DFT results

Calculations on Y5P4Te (#71) with r2SCAN meta-GGA yield an intensity reflection coefficient at 450 nm of 35 %, an intensity reflection coefficient at 550 nm of 33 %, an intensity reflection coefficient at 633 nm of 32 % and an intensity reflection coefficient at 650 nm of 32 %. With r2SCAN meta-GGA, we obtain for Cd2SrTl3F9 (#164) a mean Bader basin volume V_Bader of Tl of 30.4 Å³, a mean Bader basin volume V_Bader of Sr of 16.8 Å³, a mean Bader basin volume V_Bader of Cd of 13.7 Å³ and a mean Bader basin volume V_Bader of F of 15.8 Å³. Calculations on GaInPd2Sr (#129) with r2SCAN meta-GGA yield a Sr 4d partial density of states at the Fermi level per eV per Sr atom of 0.41, a Pd 4d partial density of states at the Fermi level per eV per Pd atom of 0.24, an In 5s partial density of states at the Fermi level per eV per In atom of 0.067, an In 5p partial density of states at the Fermi level per eV per In atom of 0.64, a Ga 4s partial density of states at the Fermi level per eV per Ga atom of 0.085 and a Ga 4p partial density of states at the Fermi level per eV per Ga atom of 0.51. Calculations on TiNaKBr6 (#149) with r2SCAN+rVV10 yield an EFG Vzz (Br) of 20.7 ×10²¹ V/m², a η of the EFG at Br of 0.09, a size of the Br NMR quadrupolar coupling CQ of 155 MHz and a max. NQR freq. (Br) of 77.4 MHz. With r2SCAN meta-GGA, we obtain for Pt2Y6C (#14) an Y 4d partial density of states at the Fermi level per eV per Y atom of 1.06, a Pt 5d partial density of states at the Fermi level per eV per Pt atom of 0.15 and a C 2p partial density of states at the Fermi level per eV per C atom of 0.18. Calculations on PuInSrBr6 (#163) with r2SCAN+rVV10 yield an electron effective mass mn* (density of states) of 14 m0, an effective density of states at the conduction band edge at 300 K of 1.4e+21 cm⁻³, an energy separation to the next conduction band of the same spin of 0.00 eV, an energy of the opposite-spin conduction band minimum above the CBM of 1.65 eV, a hole density-of-states effective mass of 19 m0 and a VB effective density of states at 300 K of 2.1e+21 cm⁻³. Calculations on CoCuSe4 (#14) with r2SCAN meta-GGA yield a saturation magnetization of 0.039 T and a spin polarization P at the Fermi energy of 62 %. Calculations on VKS3 (#11) with HSE06 hybrid DFT yield a calculated electronic band gap of 0.7 eV.